Computed values

With B3LYP-D4/C-PCM with no outer waters, we obtain for [LaCl(OH)(H₂O)₇]+ in aqueous media (capped square antiprismatic, singlet) an internuclear distance of the La–Cl bond of 3.019 Å, a bond distance between lanthanum and the hydroxyl oxygen of 2.460 Å, a shortest La–OH2 bond length of 2.645 Å and a longest La–OH2 bond length of 2.832 Å.